First-principles data

We ran DFT-r2SCAN on a v_Al^0 center in AlBNP (Pmc2_1) (64-atom supercell) and found that its max. displacement of host atoms is 0.225 Å.
When a Ga_i^0 center in ordered In0.6Ga0.4Sb (Cm) (30-atom supercell) is calculated with DFT-r2SCAN, the max. displacement of host atoms is 0.176 Å.
When a v_Mo^0 center in Na4MoN2O2 (P-1) (36-atom supercell) is calculated with DFT-HSE06, the max. displacement of host atoms is 2.374 Å.
We ran DFT-r2SCAN on a C_i^0 center in Sr-Sc-Pt-In compound SrScPt2In (I-4m2) (25-atom supercell) and found that its max. displacement of host atoms is 0.220 Å.
When a C_i^0 center in AlB2-type uranium diboride (36-atom supercell) is calculated with DFT-r2SCAN, the max. displacement of host atoms is 0.366 Å.
When a neutral Ge interstitial in V10Ge7 (P-31m) (34-atom cell) is calculated with DFT-r2SCAN, the max. displacement of host atoms is 0.150 Å.
We ran DFT-r2SCAN on a neutral Li interstitial in Ba2SrNBi (P4/mmm) (30-atom cell) and found that its max. displacement of host atoms is 0.670 Å.
We ran DFT-r2SCAN on a neutral Ga interstitial in In2GaAl5N8 (Cm) (32-atom cell) and found that its max. displacement of host atoms is 0.837 Å.
We ran DFT-r2SCAN on a Sr_i^0 center in Sr-Ag-Zn compound SrAg9Zn3 (P-1) (26-atom supercell) and found that its max. displacement of host atoms is 2.728 Å.
When a H_i^0 center in MnPdP (manganese palladium phosphide) (P-62m) (27-atom supercell) is calculated with DFT-PBEsol, the max. displacement of host atoms is 0.136 Å.
When an O_i^0 center in indium titanate (Cmcm) (48-atom supercell) is calculated with DFT-HSE06, the max. displacement of host atoms is 0.730 Å.
We ran DFT-PBEsol on a neutral H interstitial in GaAl5As6 (Pmm2) (24-atom cell) and found that its max. displacement of host atoms is 0.523 Å.
We ran DFT-HSE06 on a Nb_i^0 center in indium orthoniobate (Pnc2) (24-atom supercell) and found that its max. displacement of host atoms is 0.177 Å.
When a neutral P interstitial in Y2RuNi3P4 (P-4m2) (30-atom cell) is calculated with DFT-r2SCAN, the max. displacement of host atoms is 0.889 Å.
When a N_i^0 center in Y-Rh-Pd compound Y5Rh2Pd (Fmmm) (32-atom supercell) is calculated with DFT-r2SCAN, the max. displacement of host atoms is 0.115 Å.
When a neutral Zr interstitial in Zr2Sn2S7Se (Pm) (24-atom cell) is calculated with r²SCAN+D3(BJ), the max. displacement of host atoms is 0.354 Å.
We ran DFT-r2SCAN on a v_Nb^0 center (site 5 of 5) in Nb-Mo-In compound Nb14MoIn (P4/mmm) (32-atom supercell) and found that its max. displacement of host atoms is 0.162 Å.
We ran DFT-r2SCAN on a H_i^0 center in Mg-Sc compound Mg15Sc (P-6m2) (48-atom supercell) and found that its max. displacement of host atoms is 0.090 Å.
When an In_i^0 center in Cu2InAlO4 (copper indium aluminum oxide) (Pmma) (32-atom supercell) is calculated with DFT-r2SCAN, the max. displacement of host atoms is 2.011 Å.
When a neutral H interstitial in Al7As4Sb3 (Imm2) (70-atom cell) is calculated with DFT-PBEsol, the max. displacement of host atoms is 0.403 Å.
When an O_i^0 center in RaB2PbO6 (R-3) (40-atom supercell) is calculated with DFT-HSE06, the max. displacement of host atoms is 0.291 Å.
We ran DFT-r2SCAN on a Ti_i^0 center in ZrTiCSe (P6_3mc) (32-atom supercell) and found that its max. displacement of host atoms is 0.231 Å.
We ran DFT-r2SCAN on a neutral N interstitial in SrMg3Ag2 (P6/mmm) (36-atom cell) and found that its max. displacement of host atoms is 0.512 Å.
When a H_i^0 center in MgZn6O7 (magnesium zinc oxide) (R3m) (42-atom supercell) is calculated with DFT-r2SCAN, the max. displacement of host atoms is 0.367 Å.